transition-state theory on HSE06-D3(BJ)//r2SCAN+rVV10 predicts that the reaction O-Si(NCO)3* + NH3 → O-Si(NCO)2(NH2)* + HNCO (co-reactant's ligand exchange; following O-H* + Si(NCO)4 → O-Si(NCO)3* + HNCO; the grafted Si is bonded to one O of the surface) on α-cristobalite SiO2(101) with 4.9 single silanols per nm² (1.63 nm² cell) (remark: r2SCAN+rVV10 missed its lab check on barriers; other bonds change too; the reference surface relaxed to a lower form) has a log10(k_f/s⁻¹) at 300 °C starting from the adsorbed pre-reaction complex of 4.2 and a log10(k_f/s⁻¹) at 400 °C starting from the adsorbed pre-reaction complex of 5.6.
transition-state theory on rev-vdW-DF2//r2SCAN+rVV10 gives the reaction F* + H* → HF (ligand's removal by adsorbed hydrogen; following HF → F* + H*) on adsorbate-free Co(0001) (0.84 nm² cell) (remark: not checked against measurements) a log k (base 10, s⁻¹), 100 °C of -1.7, a log k (base 10, s⁻¹), 200 °C of 1.7, a log k (base 10, s⁻¹), 300 °C of 3.9 and a log k (base 10, s⁻¹), 400 °C of 5.5.
transition-state theory on HSE06-D3(BJ)//r2SCAN+rVV10 predicts that the reaction Mg(C5H5)2(g) → MgC5H5* + C5H5* (dissociative adsorption; MgC5H5 goes to the Ga atom and C5H5 to the As atom) at two top atoms that face each other across a trough (bare Ga and bare As) on clean (110) surface of GaAs (1.35 nm² cell) (remark: r2SCAN+rVV10 missed its lab check on barriers; a lower path may exist) has a log10 k (s⁻¹) for barrier crossing starting from an intermediate, 400 °C of -5.7, a log10 k (s⁻¹) for barrier crossing starting from an intermediate, 550 °C of -2.2 and a log10 k (s⁻¹) for barrier crossing starting from an intermediate, 700 °C of 0.2.
transition-state theory on r2SCAN+rVV10 predicts that the reaction H2O(g) + H* → OH* + H2(g) (exchange with a surface group; the molecule's H atom bonds to the surface group's H atom, and the rest of the molecule stays on the surface) at a surface Al atom on AlN (10-10) surface, otherwise clean (1.23 nm² cell) (remark: not checked against measurements) has a lg(k/s⁻¹), adsorbed state → TS, at 1100 °C of 11.6, a lg(k/s⁻¹), adsorbed state → TS, at 1350 °C of 12.0 and a lg(k/s⁻¹), adsorbed state → TS, at 1600 °C of 12.2.
transition-state theory on ωB97M-V//r2SCAN+rVV10 gives the reaction N-ZrCl3* + NH3 + NH3 → N-ZrCl2(NH2)* + NH3·HCl (co-reactant's ligand exchange; following N-H* + ZrCl4 → N-ZrCl3* + HCl; the grafted Zr is bonded to one N and three NH2 of the surface) on β-phase Si3N4(0001) with surface group densities of 6.0 nm⁻² (NH2) and 6.0 nm⁻² (NH) (1.50 nm² cell) (remark: r2SCAN+rVV10 missed its lab check on barriers; the products lie above the transition state) a lg(k/s⁻¹), adsorbed state → TS, at 100 °C of 0.3, a lg(k/s⁻¹), adsorbed state → TS, at 200 °C of 2.3, a lg(k/s⁻¹), adsorbed state → TS, at 300 °C of 3.7 and a lg(k/s⁻¹), adsorbed state → TS, at 400 °C of 4.6.
transition-state theory on r2SCAN+rVV10 predicts that the etch step (*Ge)2GeBr2 → the surface without it + GeBr2(g) (GeBr2 leaving; once the site has reacted with 1 HBr) on Ge(111) surface with each topmost Ge atom bonded to one Br atom (1.25 nm² cell) (remark: this method missed its lab check on barriers; includes the relief of any strain from the step before; includes the strain of a crowded layer) has a log10 of the first-order rate constant (s⁻¹) for crossing the reaction barrier at 25 °C of 8.2, a log10 of the first-order rate constant (s⁻¹) for crossing the reaction barrier at 250 °C of 10.6 and a log10 of the first-order rate constant (s⁻¹) for crossing the reaction barrier at 600 °C of 11.8.
transition-state theory on ωB97M-V//r2SCAN+rVV10 gives the reaction O-H* + Si2Cl6 → O-Si(SiCl3)Cl2* + HCl (first ligand exchange; SiCl3 = trichlorosilyl) on hydroxylated anatase-phase TiO2 (001), terminal OH site density 4.7 per nm² (1.28 nm² cell) (remark: r2SCAN+rVV10 missed its lab check on barriers; other bonds change too; the saddle may be that of another motion) a log10 k (s⁻¹) for barrier crossing starting from an intermediate, 300 °C of 8.6 and a log10 k (s⁻¹) for barrier crossing starting from an intermediate, 400 °C of 9.3.
transition-state theory on rev-vdW-DF2//r2SCAN+rVV10 predicts that the reaction AsH2C(CH3)3(g) + Cl* → AsHC(CH3)3* + HCl(g) (exchange with a surface group; the molecule's H atom bonds to the surface group's Cl atom, and the rest of the molecule stays on the surface) at a surface Ga atom on otherwise clean GaP(001) 2×4 surface with mixed dimers (a neighbouring P bears H, 2.36 nm² cell) (remark: not checked against measurements; the barrier may be largely the molecule's release from another site; the products lie above the transition state) has a log10(k_f/s⁻¹) at 400 °C starting from the adsorbed pre-reaction complex of 5.5, a log10(k_f/s⁻¹) at 550 °C starting from the adsorbed pre-reaction complex of 6.8 and a log10(k_f/s⁻¹) at 700 °C starting from the adsorbed pre-reaction complex of 7.7.
transition-state theory on HSE06-D3(BJ)//r2SCAN+rVV10 predicts that the ligand transfer F* + In(CH3)3 → CH3* + InF(CH3)2, which hands CH3 to a top Al atom (originally bonded to 3 O and 3 F) on fluorinated α-Al2O3(0001), with 15.3 F per nm² (1.37 nm² cell) (remark: r2SCAN+rVV10 missed its lab check on barriers; the products lie above the transition state) has a log10 of the rate coefficient in s⁻¹ for crossing the activation barrier from the adsorbed state, 150 °C of -5.1, a log10 of the rate coefficient in s⁻¹ for crossing the activation barrier from the adsorbed state, 250 °C of -1.8 and a log10 of the rate coefficient in s⁻¹ for crossing the activation barrier from the adsorbed state, 350 °C of 0.5.
transition-state theory on HSE06-D3(BJ)//r2SCAN+rVV10 predicts that the ligand transfer F* + HBr → Br* + HF, which hands Br to a top In atom (originally bonded to 3 O and 3 F) on fluorinated bixbyite In2O3(111), F areal density 3.4 × 10¹⁴ cm⁻² (1.78 nm² cell) (remark: r2SCAN+rVV10 missed its lab check on barriers; a barrierless path may exist; the reagent may bind far more strongly at the surface's O) has a log10 of the rate coefficient in s⁻¹ for crossing the activation barrier from the adsorbed state, 150 °C of 7.0, a log10 of the rate coefficient in s⁻¹ for crossing the activation barrier from the adsorbed state, 250 °C of 7.8 and a log10 of the rate coefficient in s⁻¹ for crossing the activation barrier from the adsorbed state, 350 °C of 8.4.
transition-state theory on r2SCAN+rVV10 gives the reaction H* + H* → H2(g) (recombinative desorption) at two bonded surface atoms (Ga-H and Sb-H) on GaSb (110) surface, otherwise clean (1.58 nm² cell) (remark: this method missed its lab check on barriers) a log k (base 10, s⁻¹), 400 °C of 5.0, a log k (base 10, s⁻¹), 550 °C of 6.5 and a log k (base 10, s⁻¹), 700 °C of 7.5.
transition-state theory on HSE06-D3(BJ)//r2SCAN+rVV10 gives the ligand transfer F* + AlCl2(CH3) → Cl* + AlFCl(CH3), which hands Cl to a top Sn atom (originally bonded to 5 O and 1 F) on fluorinated rutile SnO2(110), with 9.3 F per nm² (1.29 nm² cell) (remark: r2SCAN+rVV10 missed its lab check on barriers; a lower path may exist; sensitive to the slab's thickness; the products lie above the transition state) a log10 of the rate coefficient in s⁻¹ for crossing the activation barrier from the adsorbed state, 150 °C of 8.7, a log10 of the rate coefficient in s⁻¹ for crossing the activation barrier from the adsorbed state, 250 °C of 9.4 and a log10 of the rate coefficient in s⁻¹ for crossing the activation barrier from the adsorbed state, 350 °C of 9.8.